First-principles data

otherwise clean GaAs(001)-β2(2×4) surface, reaction Cl* → Cl(g) (desorption of a radical) at a surface Ga atom at the trench's edge, with a bare neighbouring As atom, 2.55 nm² surface cell by HSE06-D3(BJ)//r2SCAN+rVV10 (remark: not checked against measurements; a carrier lies partly on the slab's underside; its electronic state is in doubt) -> desorption energy 2.69 eV
otherwise H-covered (000-1) surface of 4H-SiC, reaction NH2* → NH2(g) (desorption of a radical) at a surface C atom, neighbouring C site occupied by H, cell area 0.98 nm² by r2SCAN+rVV10 (remark: not checked against measurements) -> desorption energy 3.31 eV
otherwise adsorbate-free GaP(001) in the 2×4 mixed-dimer structure, reaction CH3* → CH3(g) (desorption of a radical) at a surface Ga atom, with a bare neighbouring P atom, 2.36 nm² surface cell by RPBE//r2SCAN+rVV10 (remark: not checked against measurements) -> desorption energy 1.15 eV